Computed values

InSb (F-43m), interstitial Li at the intrinsic stacking fault on (111), charge +1, relative to its lowest site in the bulk on the polar fault's lower-energy side by r2SCAN (VASP) (remark: not checked against measurements; uncertain by about 0.005 eV from the potential step across the fault) => site energy (1.6 Å from the fault's middle towards the anion face, beside 3 Sb) 0.091 eV, site energy (2.1 Å from the fault's middle towards the cation face, beside 3 Sb and 3 In) 0.095 eV, site energy (3.8 Å from the fault's middle towards the cation face, beside 3 Sb and 3 In) 0.302 eV, site energy (5.2 Å from the fault's middle towards the cation face, beside 4 In and 6 Sb) 0.152 eV, site energy (5.2 Å from the fault's middle towards the anion face, beside 4 Sb) -0.006 eV, site energy (5.7 Å from the fault's middle towards the cation face, beside 3 Sb and 3 In) 0.304 eV
gas-phase dissociation YCl3(thf)⁻ → YCl2(thf)⁻ (as loosely held pieces) + Cl, thf: tetrahydrofuran by ωB97M-V//ωB97X-D3(BJ) (remark: not checked against measurements) => dissociation energy at 0 K 5.44 eV
amorphous Ga-Zn oxide (Ga:Zn = 1:5), O atom (bonded to 4 Zn at 1.93 to 2.04 Å), defect-free, quenched sample 7 by HSE06 on r2SCAN geometries (remark: such values missed their lab check; a learned potential made the glass) => quadrupole coupling C_Q of ¹⁷O 2.57 MHz
second transition state in the aqueous oxidation of the Si-H bond of SiH(SiH3)(OH)-H (a cluster model of silicon) by HO2⁻, 3 further explicit waters, etchant at 1 mol/L, multistep oxidation; at this point: H-O forms, Si-H breaks, O-O breaks and H transfer by ωB97M-V/SMD//B3LYP-D4 (remark: probably too high, as this functional overestimates saddles with a long O-O bond) => Si-H Wiberg bond order (bond to the leaving group) 0.53, intrinsic atomic orbital charge on the central Si 1.02 e, intrinsic atomic orbital charge on the leaving H -0.18 e
cubic AuAl2 (#225), palladium substitutional on gold, chemical-potential range limited by precipitation of the pure elements or by vacancies forming spontaneously, without other compounds as competing phases by optB86b-vdW on r2SCAN geometries (remark: not checked against measurements) => solution energy (Au-rich, Pd from bulk Pd) -0.63 eV, solution energy (Al-rich, Pd from bulk Pd) -1.95 eV
GaAl3P4 (P-43m), interstitial Na, an ordered alloy by DD-RSH-CAM => distance from the Na atom to its nearest neighbour, Ga (charge +1) 2.56 Å
V interstitial in a-Ir45Ta55, optimized from starting points in the largest free-volume pockets, avg. over sites by PBEsol on r2SCAN geometries (remark: not checked against measurements; a learned potential made the glass) => solution energy (against bulk V) -0.02 eV, solution energy at the easiest hop's saddle (against bulk V) 1.27 eV
Si(111), with one F on each top Si atom, etch step Cl2(g) → Cl (on a further Si) + Cl (on a further Si), with the surface's Si-Si and Si-Si parted, and Si-F formed (the first reaction of Cl2 near the Si-Si back bond of (*Si)SiF3; once the site has reacted with 2 F2), 1.15 nm² cell by rev-vdW-DF2//r2SCAN+rVV10 (remark: r2SCAN+rVV10 missed its lab check on barriers; an adsorbed atom starts beneath the surface; another bond may react more easily) => activation barrier (from the adsorbed state) 0.93 eV, transition-state energy (relative to the separated reactants) 0.75 eV, overall barrier (largest rise from any state to a later one) 0.93 eV
amorphous phase of In-Ga-Zn-O with 5:1:6 cation stoichiometry, In atom (bonded to 5 O; 3.82 Å from the defect) at an O vacancy with one H 2.5 Å away (charge -1; as H on metal; the missing O was bonded to 2 In and 2 Zn; the metals nearest to the vacant site are In at 1.6 Å, In at 1.9 Å, In at 2.5 Å, Zn at 2.5 Å and Zn at 2.8 Å) by HSE06 on r2SCAN geometries (remark: such values missed their lab check, which had only other elements; a learned potential made the glass; it may ionize in a larger cell; metals trap two of the electrons, and in HSE06 such forms are almost never as stable as charge +1; includes a lasting rearrangement of the glass) => quadrupole coupling C_Q of ¹¹⁵In 246 MHz
hexagonal HfB2 (#191), manganese diffusion via vacancies, Hf-site substitutional–vacancy pair, vacancy also on the Hf site by optB86b-vdW on r2SCAN geometries (remark: not checked against measurements; may not be converged with the cell's size) => solute-vacancy binding energy (positive if they attract) -0.07 eV
the gas-phase protolysis SiHI2OH + H2O → SiI2(OH)2 + H2 by CCSD(T)//ωB97X-D3(BJ) => reaction enthalpy at 298 K -96.1 kJ/mol
hydroxylated α-cristobalite SiO2(101) (single silanols, 4.9 OH/nm²), band of the O-H stretch of OH bonded to Si (one mode per cell) at the reacting site after the step Hf-O-H* + ZnEt2 → Hf-O-ZnEt* + C2H6 (earlier: HfCl4 binds at O-H and loses Cl as HCl, then H2O replaces the grafted group's Cl with OH, releasing HCl (three times)), 1.6 nm² supercell by r2SCAN+rVV10 (remark: not checked against measurements; the product may have lower forms) => infrared intensity (per cell, field normal to the surface) 14 km/mol
Si0.5Ge0.5(100)-(2×1):H (one H per dimer atom), etch step (*Ge)(*Si)(*SiH)GeF + HF(g) → (*Ge)(*SiH)GeF2 + *SiH (HF breaking the Ge-Si back bond), at the reacting Ge, whose initial neighbours F, Si, Si and Ge sit at 1.77, 2.40, 2.46 and 2.44 Å, with cleavage of the 2.40 Å bond, lateral cell area 1.22 nm² by r2SCAN+rVV10 (remark: one random arrangement of the alloy) => zero-point correction to the activation barrier (from the adsorbed state) -0.14 eV, zero-point correction to the transition-state energy (relative to the separated reactants) -0.07 eV, zero-point correction to the adsorption energy before reaction 0.08 eV, zero-point correction to the reaction energy (from the separated reactants to the product) 0.01 eV
reaction Rh(acac)(cod)* → Rh(acac)* + cod* on Rh(211) precovered with 4.5 Si per nm², 1.78 nm² cell, acac: acetylacetonate, cod: 1,5-cyclooctadiene by harmonic transition-state theory on rev-vdW-DF2 (remark: this method missed its lab check on clean surfaces' barriers; DFT didn't follow the whole path; may be too fast, as any rise to the separated fragments isn't counted) => log10 of the forward rate constant in s⁻¹ (200 °C) 3.4, log10 of the forward rate constant in s⁻¹ (300 °C) 5.3, log10 of the forward rate constant in s⁻¹ (400 °C) 6.6, log10 of the reaction probability per collision from the gas (300 °C) 0.0
IrSi (Pnma), interstitial Cl, under 1 bar each of HCl and H2, if no compound forms by r²SCAN (remark: not checked against measurements; the small cell strains the interstitial, raising its energy) => log10 of the solubility in Cl atoms per host atom (100 °C) -83.4, log10 of the solubility in Cl atoms per host atom (400 °C) -48.7, log10 of the solubility in Cl atoms per host atom (800 °C) -32.4
cubic Cu (#225), randomly distributed substitutional Cl on Cu sites, N_defects/N_sites = 12.0/100 by PBEsol (remark: the lattice partly rebuilt itself on relaxing; a cell changed shape, which a film might not allow) => shortest distance from Cl to the nearest Cl 2.93 Å, shortest distance from Cl to the nearest Cu 2.21 Å, shortest distance from Cu to the nearest Cu 2.29 Å
bare (0001) surface of α-Al2O3, reaction Al* + In(CH3)3(g) → [1 In in Al's place]* + Al(CH3)3(g) at a top Al atom (originally bonded to 3 O), surface unit cell of 1.37 nm² by HSE06-D3(BJ)//r2SCAN+rVV10 (remark: not checked against measurements) => reaction energy of the conversion 3.17 eV
lone Cu ad-atom on Zn(0001) by RPBE (remark: the same calculation in r2SCAN+rVV10 missed its lab check on barriers) => hopping diffusion barrier in the easiest direction 0.059 eV, barrier for exchange with a surface atom 0.323 eV
Au interstitial in a-Si2N2O, charge q = +1, EF − E_VBM = Eg/2, mean of the per-cell minimum-energy sites by r2SCAN+rVV10 on r2SCAN geometries (remark: not checked against measurements; a learned potential made the glass) => solution energy (against bulk Au) 2.57 eV, solution energy (against a free Au atom) -1.25 eV
one adsorbed Al atom at a B-type step (triangular microfacet) of Al(111) with an alternating Al–Ta step edge by transition-state theory on r2SCAN+rVV10 (remark: this method missed its lab check on barriers; the added element's arrangement is assumed; only a scale, as the barrier is under 3 kT) => rate per path of hopping on the terrace (25 °C) 2.5e+12 s⁻¹, rate per path of hopping on the terrace (100 °C) 2.5e+12 s⁻¹, rate per path of hopping on the terrace (250 °C) 2.6e+12 s⁻¹, rate per path of hopping on the terrace (400 °C) 2.6e+12 s⁻¹
amorphous gallium zinc oxide with an atomic Ga:Zn ratio of 1:1, Zn atom (neighbours O at 1.93, 2.04, 2.13 and 2.45 Å; H at 1.68 Å; nearest metal Ga at 2.86 Å; 1.68 Å from the defect) at interstitial H (charge -1; as H on metal; nearest metals Zn at 1.7 Å, Ga at 1.8 Å, Zn at 3.1 Å, Zn at 3.2 Å and Ga at 3.2 Å) by r2SCAN ΔSCF (remark: not checked against measurements; a learned potential made the glass; usually not the lowest form at this charge; without the cell's charged background, about 0.2 eV higher per unit of positive charge) => core-level Zn 2p binding-energy shift (relative to its element's mean in the defect-free film) -0.47 eV
monoclinic ZrO2, gallium–germanium complex (Ga(Zr)–Ge(Zr)), charge 0, spin 1/2, about C1 symmetry, nucleus: O with 1 Ge at 1.88 Å and 1 Zr at 2.37 Å, with the most spin by HSE06 (remark: a lower, rearranged state exists) => principal ¹⁷O hyperfine value (smallest in size) 19.1 MHz, principal ¹⁷O hyperfine value (middle in size) 21.0 MHz, principal ¹⁷O hyperfine value (largest in size) -263 MHz, core-polarization part of the isotropic ¹⁷O hyperfine coupling 81.6 MHz
a Ge dangling bond (backed by two Ge and one O) near the interface of HfO2 on Ge(001), 0.4 Å into the Ge from interface 2, the lower (001) face of Ge against HfO2, total charge 0, reaction: Ge-H → bare Ge + H in a nearby bond by r²SCAN (remark: one path at one site in one model; only H's modes are counted; not checked against measurements) => zero-point correction to the forward barrier (with hydrogen) -0.066 eV, zero-point correction to the forward barrier (with deuterium) -0.046 eV, zero-point correction to the reverse barrier (with hydrogen) -0.046 eV, zero-point correction to the reverse barrier (with deuterium) -0.032 eV, zero-point correction to the reaction energy (with hydrogen) -0.020 eV, zero-point correction to the reaction energy (with deuterium) -0.014 eV
amorphous indium zinc oxide with an atomic In:Zn ratio of 2:1, O atom (bonded to 4 In; to 3 In and 1 Zn without the defect; 3.45 Å from the defect) at an O vacancy holding one H (charge -1; as H on metal; the missing O was bonded to 2 In and 1 Zn; nearest metals In at 1.4 Å, In at 2.0 Å, Zn at 3.1 Å, Zn at 3.2 Å and In at 3.7 Å) by r²SCAN (remark: such values missed their lab check; a learned potential made the glass; metals trap two of the electrons, and in HSE06 such forms are almost never as stable as charge +1; includes a lasting rearrangement of the glass; the sign means little, as η is near 1) => quadrupole coupling C_Q of ¹⁷O -2.24 MHz, field-gradient asymmetry η 0.91
SnO2 in the amorphous state, reaction Sn-O + NH3 → Sn-NH2 + H-O of one molecule with one Sn-O bond, one typical site with d(Sn–O) = 2.12 Å, CN(attacked Sn) = 6 O, CN(leaving O) = 4 Sn, ∠Sn–O–Sn = 95°, 100° and 117° to this bond by r2SCAN+rVV10 (remark: barely checked against measurements; a learned potential made the glass; other bonds change too; probably about 0.2 eV too low, to judge by coupled cluster on molecules; the search is unsure in glasses with a metal) => transition-state energy (relative to the free gas and the empty glass) 2.61 eV
MoC (P-6m2), Ni migration by the vacancy mechanism, on C's site, paired with a vacancy of C by RPBE on r2SCAN geometries (remark: not checked against measurements; activation energies built on it missed their lab check) => migration barrier (within the (001) plane) 1.72 eV, upper bound on the migration barrier (in all three dimensions) 3.79 eV, top of the highest hop in which the guest moves (above the lowest guest-vacancy pair) 0.22 eV
layered hexagonal (held flat) ZnO with Ge on 2.08% of the cation sites and compensating vacancies on 2.08% of the cation sites, stress-free, one quasi-random Zn46GeO48 cell by HSE06 on r2SCAN+rVV10 geometries (remark: this method missed its lab check) => computed band gap (counting any defect levels) 2.43 eV
monoclinic HfO2 (#14), titanium–fluorine complex (Ti(Hf)–F(i)), charge -2, spin 1/2, about C1 symmetry, nucleus: Hf with 7 O at 2.02 to 2.27 Å, 3.34 Å from the atom with the most spin by DD-PBE0 on HSE06 geometries => net spin on the atom (in its Voronoi cell) 0.001 electrons
HfZrO4 (Pc), Sr on Hf's site next to Ta on Hf's site, polar orthorhombic phase, Hf and Zr in alternate (001) planes, charge 0, spin 1/2, about C1 symmetry, nucleus: Sr with 8 O at 2.32 to 3.05 Å, part of the defect, 2.33 Å from the atom with the most spin by HSE06 (remark: this charge is never the stable one; the sign means little, as η is near 1) => quadrupole coupling eQVzz/h of ⁸⁷Sr -40.6 MHz, field-gradient asymmetry η 0.92
amorphous phase of In-Ga-Zn-O with 1:2:1 cation stoichiometry, hydroxyl's O at interstitial H (charge +1) by r2SCAN with half a core hole (remark: such values missed their lab check; a learned potential made the glass; some sites include a lasting rearrangement of the glass) => shift of the onset of the O K-edge absorption (relative to the same atom without the defect, mean over 32 sites) 2.01 eV, shift of the onset of the O K-edge absorption (relative to the same atom without the defect, lowest of 32 sites) 0.96 eV, shift of the onset of the O K-edge absorption (relative to the same atom without the defect, highest of 32 sites) 3.00 eV, scatter (1σ) of the shift of the onset of the O K-edge absorption (over 32 sites) 0.43 eV, shift of the onset of the O K-edge absorption (relative to the same atom without the defect, mean over the 8 sites where it's bonded to 2 Ga) 1.94 eV, shift of the onset of the O K-edge absorption (relative to the same atom without the defect, mean over the 5 sites where it's bonded to 1 Ga and 1 Zn) 2.22 eV
amorphous indium gallium oxide with an atomic In:Ga ratio of 3:1, O atom (bonded to 3 In and 1 Ga; to 3 In without the defect; 2.47 Å from the defect) at an O vacancy with one H 2.6 Å away (charge -1; as H on metal; the missing O was bonded to 3 In; the metals nearest to the vacant site are In at 1.6 Å, In at 2.2 Å, In at 2.5 Å, In at 2.8 Å and Ga at 3.0 Å) by HSE06 on r2SCAN geometries (remark: such values missed their lab check; a learned potential made the glass; it may ionize in a larger cell; metals trap two of the electrons, and in HSE06 such forms are almost never as stable as charge +1) => quadrupole coupling C_Q of ¹⁷O 2.48 MHz
clean wurtzite ZnO(10-10) surface, etch step (*F)(*O)3ZnF → the surface without it + ZnF2(g) (ZnF2 leaving; once the site has reacted with 2 HF), 1.34 nm² supercell by RPBE//r2SCAN+rVV10 (remark: not checked against measurements) => reaction energy (to the separated products) 1.95 eV, desorption energy of the gaseous product 0.67 eV